HCl-induced splitting of Ga(OH)₂(H₂O)-OGa(OH)₂(H₂O) (Ga₂O₃ model cluster) at its Ga–O bond under aqueous conditions, via initial addition of the incoming ligand to the metal, 1 M etchant as a preformed complex, 3 added explicit waters by ωB97M-V/C-PCM//B3LYP-D4 (remark: this method missed its lab check; the metal has fewer neighbors than in many solids, so may react far more easily than its film; the metal may hold too few waters; ωB97M-V's barriers on metals are below measured ones; forms with a further bridge, which can be much lower, were left out) => Δ‡G at 25 °C (greatest increase from the reactants or any preceding local minimum) 28.4 kJ mol⁻¹, log10(k_Eyring/s⁻¹) per bond at 25 °C with 1 mol/L pre-associated etchant 7.8
SiO2 on Si(111), interstitial H (charge +1; 5.1 Å into the amorphous SiO2 from the interface; nearest its centre are H at 0.0 Å, O at 1.0 Å and O at 2.3 Å) in a stack by PBEsol on HSE06 geometries (remark: atoms' shifts narrowly missed their lab check; one small model of the interface) => initial-state O 1s binding energy shift due to the defect, for a single atom 3.1 Å from the defect centre 1.27 eV, initial-state O 1s binding energy shift due to the defect, for a single atom 3.3 Å from the defect centre 1.22 eV, defect-induced O 1s core-level binding energy shift (initial-state approximation, single atom at 3.4 Å from the defect centre, lower-valued of 2 groups there) 1.22 eV, initial-state O 1s BE shift due to the defect for the atom with the higher of 2 distinct values 3.4 Å from its center 1.31 eV, initial-state Si 2p binding energy shift due to the defect, for a single atom 3.5 Å from the defect centre 0.87 eV, initial-state Si 2p binding energy shift due to the defect, for a single atom 3.6 Å from the defect centre 0.76 eV
the gas-phase reaction AlCl2(NHiPr) → AlHCl2 + HN=CMe2 by PBE0-D3(BJ) => imaginary frequency of the transition state (absolute value) 568 cm⁻¹, d(C-H) of the breaking bond in the transition state 1.738 angstrom, d(Al-N) of the breaking bond in the transition state 1.898 angstrom, Al···H separation in the TS structure for the nascent bond 1.679 angstrom
Pca2₁ ZrO₂ with 6.25% Ce on the cation sites, ε = -3% (biaxial), (001) film, Zr₃₀Ce₂O₆₄ SQS supercell, uniform P reversal along the tetragonal-mediated path by r2SCAN+rVV10 (remark: this method missed its lab check; real films switch at far lower fields) => forward intrinsic coercive field (maximum-slope estimate from the switching path) 9.7 MV/cm, backward-switching intrinsic Ec, from the steepest gradient of the energy–polarization path 9.4 MV/cm
hydroxylated MgO(111) substrate with 13.1 × 10¹⁴ bridging OH groups/cm², surface O atom (bonded to 3 Mg, and to Ti of the adsorbate; 0.4 Å above the adsorbate-free surface's top heavy atom) beside intact adsorbed TiCl4, θ = 1.09 nm⁻² by r2SCAN on r2SCAN+rVV10 geometries (remark: a bond of the surface opens) => Bader charge on O in the ground state -1.24 e, final-state Bader charge of O, including the core-hole charge -0.78 e
monoclinic hafnium(IV) oxide, vacancy–Al complex (V_O–Al_Hf), charge +2, spin 1/2, on the O site with 3 Hf at a mean 2.08 Å, about C1 symmetry, nucleus: Hf with 7 O at 2.03 to 2.25 Å, 4.69 Å from the atom with the most spin by HSE06 => spin density integrated over the atom's Voronoi cell 0.002 electrons, d-projected spin magnetization within the atom's PAW sphere 0.001 electrons
SnO2 (P42/mnm) with Mo on 6.25% of the Sn sites (1.7×10²¹ cm⁻³), periodic array of neutral dopants, at the undoped r2SCAN lattice, no spin-orbit coupling by TASK on r2SCAN geometries (remark: not checked against measurements) => mean energy of the lowest majority-spin Mo d level in the conduction band (above the valence band edge) 3.00 eV, bottom of the lowest majority-spin Mo d level in the conduction band (above the valence band edge) 2.98 eV, top of the lowest majority-spin Mo d level in the conduction band (above the valence band edge) 3.02 eV, occupancy of the lowest majority-spin Mo d resonance in the conduction band 0.0 %, share on Mo of the lowest majority-spin Mo d level in the conduction band 77 %
aqueous-phase oxidation by the HO₂⁻ anion of the Ge–H bond in SiGe modeled as a Ge(SiH₃)F₂–H cluster, with 3 extra water molecules treated explicitly, 1 mol L⁻¹ etchant, oxidation via a multistep mechanism by r2SCAN-D4/SMD//B3LYP-D4 (remark: this method missed its lab check) => Gibbs energy change ΔG for forming the prereaction complex from the separated reactants at 25 °C 10.5 kJ mol⁻¹, Gibbs energy of the addition intermediate at 25 °C measured from the isolated reactants -33.1 kJ mol⁻¹, Gibbs free energy of TS2 (H–O bond formation, Ge–H and O–O bond cleavage) relative to the separated reactants at 25 °C 29.7 kJ mol⁻¹, Gibbs free energy of the product complex relative to the separated reactants at 25 °C -431.8 kJ mol⁻¹
cluster of 5 Ta atoms on the bare GaN(101̄0) surface, putative global minimum, unreacted with the surface by rev-vdW-DF2 (remark: the same calculation in r2SCAN+rVV10 missed its lab check; a larger cell may hold a lower, longer shape; rests on an intact structure that is metastable against reacting with the surface) => binding energy per atom relative to isolated adatoms (positive = bound) 0.29 eV, adatom detachment energy (one atom, final state an isolated adatom) 0.42 eV, ΔE per atom relative to bulk metal 1.69 eV, average binding energy per atom of the supported cluster, free-atom reference (positive = bound) 6.57 eV, ΔE of fission into supported clusters of size 3 and 2 2.27 eV
amorphous mixed oxide of indium, gallium and zinc in the atomic proportions 1:4:1, O atom (bonded to 2 In and 1 Zn; to 2 In, 1 Ga and 1 Zn without the defect; 3.10 Å from the defect) at interstitial H (charge -1; as a hydroxyl; nearest metals Ga at 2.4 Å, Ga at 2.4 Å, Ga at 2.5 Å, In at 2.7 Å and In at 2.9 Å) by HSE06 on r2SCAN geometries (remark: such values missed their lab check; a learned potential made the glass; metals trap two of the electrons, and in HSE06 such forms are almost never as stable as charge +1; includes a lasting rearrangement of the glass) => NQCC C_Q for ¹⁷O 5.06 MHz
the reaction CH3C(CH)N* → CH3C(C)N* + H* on Al-terminated Al3Ta(110) by rev-vdW-DF2 (remark: not checked against measurements) => ΔEr (each adsorbed species calculated separately) 0.48 eV
SiH₃Cl* → SiH₃* + Cl* on the Si-terminated tetragonal WSi₂(112) surface by RPBE//rev-vdW-DF2 => apparent activation barrier, referenced to the gas-phase reactant 0.60 eV
bare (0001) face of alpha-phase Al₂O₃, etch step CH3Cl(g) → CH3 (on 1 O) + Cl (on 1 Al) (CH3Cl breaking its C-Cl bond), 1.37 nm^2 surface supercell by transition-state theory on HSE06-D3(BJ)//r2SCAN+rVV10 (remark: not checked against measurements) => base-10 logarithm of the forward rate per unoccupied site in s⁻¹, from the gas at 1 Torr, 250 °C -2.0, base-10 logarithm of the forward rate per unoccupied site in s⁻¹, from the gas at 1 Torr, 600 °C -0.5, log10 of the rate constant (s⁻¹) from the adsorbed state at 25 °C -9.4, log10 of the rate constant (s⁻¹) from the adsorbed state at 250 °C -0.3, log10 of the rate constant (s⁻¹) from the adsorbed state at 600 °C 4.6
free-standing (112) slab of tetragonal (P42/nmc) Hf₀.₅Zr₀.₅O₂ with 8 cation layers, top and bottom each with 1 extra O as peroxide per 37 Å² cell, alternating atomic layers of Hf and Zr, (hkl) in the 3.6 × 3.6 × 5.2 Å setting by r2SCAN+rVV10 (remark: not checked against measurements) => specific surface energy (mean of both faces, relative to the crystal and free O2 at 0 K) 1.70 J m-2, energy above the monoclinic bulk (space group P21/c), with O₂ referenced to the free molecule at 0 K 581.6 meV per cation, total energy of the corresponding bulk phase relative to the bulk m-phase (P21/c) 94.9 meV per cation, magnitude of the vacuum potential step across the slab 0.00 eV
dissociation of adsorbed CH₃CH(CH₃)NCH into CH₃C(CH₃)NCH* and H* on Si-terminated CoSi₂(111) by harmonic transition-state theory on rev-vdW-DF2 (remark: this method missed its lab check on barriers) => log10 of the forward rate constant in s⁻¹ at 200 °C 2.9, log10 of the forward rate constant in s⁻¹ at 300 °C 4.6, log10 of the forward rate constant in s⁻¹ at 400 °C 5.8, common logarithm of the rate constant of the back reaction in s⁻¹ per site, at 300 °C and unit coverages 6.0
tungsten monocarbide (WC) (space group P6̄m2), vacancies created by randomly removing C atoms, C-site fraction 12%, overall site fraction 5.9/100 by PBEsol => DOS at EF 0.31 states/(eV atom)